{"formula": "Ca2LaNi3Pt6", "sg": "R-3m", "xc": "r2SCAN+SOC", "orbital magnetic moment of lanthanum with spins along c [μB]": -0.008, "orbital magnetic moment of platinum with spins along c [μB]": 0.019, "lanthanum orbital moment m_orb for S ∥ a [μB]": 0.001}
{"formula": "ZnCo3Sc2", "sg": "P6_3/mmc", "xc": "r2SCAN+SOC", "scandium orbital moment m_orb for S ∥ a [μB]": -0.012}
{"formula": "VCoGa5", "sg": "P4/mmm", "xc": "r2SCAN+SOC", "orbital magnetic moment of vanadium with spins along c [μB]": -0.017}
{"formula": "Ag3MnCr2Se6", "sg": "C2/m", "xc": "r2SCAN+SOC", "m_orb(Mn) for M ∥ [0.42 0 1] [μB]": 0.019, "m_orb(Cr) for M ∥ [0.42 0 1] [μB]": -0.002, "m_orb(Mn) for M ∥ [1 0 −0.08] [μB]": 0.015, "m_orb(Cr) for M ∥ [1 0 −0.08] [μB]": -0.007}
{"formula": "MnCo3Mg2S8", "sg": "R-3m", "xc": "r2SCAN+SOC", "orbital magnetic moment of manganese with spins along c [μB]": 0.002, "manganese orbital moment m_orb for S ∥ a [μB]": 0.002}
{"formula": "Pd9VNb2", "sg": "P4/mmm", "xc": "r2SCAN+SOC", "orbital magnetic moment of vanadium with spins along c [μB]": -0.008, "vanadium orbital moment m_orb for S ∥ a [μB]": -0.008}
{"formula": "K4Fe2O5", "sg": "P21/c", "xc": "r2SCAN+SOC", "m_orb(Fe) for M ∥ [−0.78 0 1] [μB]": 0.017, "m_orb(Fe) for M ∥ b [μB]": 0.017}
{"formula": "FeSr3SbO7", "sg": "I4mm", "xc": "r2SCAN+SOC", "orbital magnetic moment of iron with spins along c [μB]": 0.018, "Fe orbital magnetic moment (spin quantization axis along [110]) [μB]": 0.017}
{"formula": "InPt6Fe", "sg": "P4/mmm", "xc": "r2SCAN+SOC", "iron orbital moment m_orb for S ∥ a [μB]": 0.049, "m_orb(Fe) for M ∥ b [μB]": 0.064}
{"formula": "LaFeNi4", "sg": "P-6m2", "xc": "r2SCAN+SOC", "orbital magnetic moment of lanthanum with spins along c [μB]": -0.011, "orbital magnetic moment of iron with spins along c [μB]": 0.037, "lanthanum orbital moment m_orb for S ∥ a [μB]": -0.007, "iron orbital moment m_orb for S ∥ a [μB]": 0.055}
{"formula": "AlMn2Si", "sg": "I4/mmm", "xc": "r2SCAN+SOC", "orbital magnetic moment of manganese with spins along c [μB]": 0.017, "manganese orbital moment m_orb for S ∥ a [μB]": 0.013}
{"formula": "AgNi6Cr", "sg": "P4/mmm", "xc": "r2SCAN+SOC", "orbital magnetic moment of chromium with spins along c [μB]": 0.006, "chromium orbital moment m_orb for S ∥ a [μB]": 0.008}
{"formula": "Cu4Rh2La", "sg": "I4/mmm", "xc": "r2SCAN+SOC", "orbital magnetic moment of lanthanum with spins along c [μB]": -0.013, "orbital magnetic moment of rhodium with spins along c [μB]": 0.038, "rhodium orbital moment m_orb for S ∥ a [μB]": 0.077}
{"formula": "CrMn2Na2S6", "sg": "C2/m", "xc": "r2SCAN+SOC", "Mn orbital magnetic moment (spin quantization axis along [2 0 −1]) [μB]": -0.001, "Cr orbital magnetic moment (spin quantization axis along [2 0 −1]) [μB]": -0.017, "m_orb(Mn) for M ∥ b [μB]": 0.003, "m_orb(Cr) for M ∥ b [μB]": -0.017}
{"formula": "Bi2MnLa6", "sg": "P-62m", "xc": "r2SCAN+SOC", "orbital magnetic moment of manganese with spins along c [μB]": -0.012}
{"formula": "IrNiCoV", "sg": "Pmmm", "xc": "r2SCAN+SOC", "orbital magnetic moment of iridium with spins along c [μB]": 0.048}
{"formula": "RhFeLaSi2", "sg": "I-4m2", "xc": "r2SCAN+SOC", "m_orb(Rh) for M ∥ b [μB]": 0.003, "m_orb(Si) for M ∥ b [μB]": -0.001}
{"formula": "AgPd2Ni", "sg": "P4/mmm", "xc": "r2SCAN+SOC", "orbital magnetic moment of palladium with spins along c [μB]": 0.028, "palladium orbital moment m_orb for S ∥ a [μB]": 0.028}
{"formula": "Sn4Ni15Cr", "sg": "P4/mmm", "xc": "r2SCAN+SOC", "orbital magnetic moment of chromium with spins along c [μB]": -0.001, "chromium orbital moment m_orb for S ∥ a [μB]": 0.004}
{"formula": "Mn2Hf", "sg": "R-3m", "xc": "r2SCAN+SOC", "orbital magnetic moment of hafnium with spins along c [μB]": -0.024, "hafnium orbital moment m_orb for S ∥ a [μB]": -0.047}
{"formula": "ZnPt5Ni2", "sg": "Pbam", "xc": "r2SCAN+SOC", "nickel orbital moment m_orb for S ∥ a [μB]": 0.019, "orbital magnetic moment of nickel with spins along c [μB]": -0.001}
{"formula": "Ni6Fe5Mn", "sg": "Cmmm", "xc": "r2SCAN+SOC", "orbital magnetic moment of manganese with spins along c [μB]": 0.012, "manganese orbital moment m_orb for S ∥ a [μB]": 0.013}
{"formula": "ferric borate", "sg": "Pnma", "xc": "r2SCAN+SOC", "orbital magnetic moment of iron with spins along c [μB]": 0.016, "m_orb(Fe) for M ∥ b [μB]": 0.015}
{"formula": "Al2Ir2CoCrV2", "sg": "P-4m2", "xc": "r2SCAN+SOC", "orbital magnetic moment of vanadium with spins along c [μB]": 0.004, "orbital magnetic moment of chromium with spins along c [μB]": 0.043, "orbital magnetic moment of cobalt with spins along c [μB]": 0.020, "vanadium orbital moment m_orb for S ∥ a [μB]": 0.011, "cobalt orbital moment m_orb for S ∥ a [μB]": 0.021}